First-principles data

We ran DFT-r2SCAN on Ti3W2O12 in Pbcn and found that its formation energy is -2.74 eV per atom.

When BaRhSn2 in Cmcm is calculated with DFT-r2SCAN, the field gradient Vzz (Ba) is -9.85 ×10²¹ V/m², the field gradient's asymmetry (Ba) is 0.83, the quadrupole coupling size (Ba) is 56.2 MHz, the highest NQR line (Ba) is 31.2 MHz, the field gradient Vzz (Rh) is -3.24 ×10²¹ V/m² and the field gradient's asymmetry (Rh) is 0.56.

When cesium lead neptunium chloride (CsPbNpCl<sub>6</sub>) in Imma is calculated with r2SCAN+U, the sizes of spin moments (with spin-orbit coupling, Np) is 3.56 μB.

We ran DFT-r2SCAN on silver palladium gold oxide (AgPdAuO<sub>4</sub>) in Imma and found that its electron effective mass is 3.60 electron masses.

When vanadium chromium carbide (VCr<sub>2</sub>C<sub>2</sub>) in Cmcm is calculated with DFT-r2SCAN, the log moment slope with log volume is 2.92 and the hydrostatic bulk modulus is 194 GPa.

We ran DFT-r2SCAN on Pd<sub>3</sub>NiTi<sub>2</sub>ZrAs<sub>4</sub> in Pm and found that its plasma frequency is 0.94 eV, its rms Fermi velocity is 2.04 ×10⁵ m/s, its resistivity times mean free path is 119 ×10⁻¹⁶ Ω m², its lowest plasma frequency is 0.70 eV, its highest plasma frequency is 1.06 eV and its resistivity times mean free path along best axis is 90.5 ×10⁻¹⁶ Ω m².

When PaHBr<sub>6</sub> in P-1 is calculated with DFT-HSE06, the calculated band gap is 3.29 eV.

When AgZn<sub>3</sub>Ga intermetallic in Cmcm is calculated with DFT-r2SCAN, the shear modulus is 38.5 GPa, the Young's modulus is 100 GPa, the Poisson ratio is 0.30, the density is 7.92 g/cm³, the hydrostatic bulk modulus is 82.3 GPa and the universal anisotropy index is 0.42.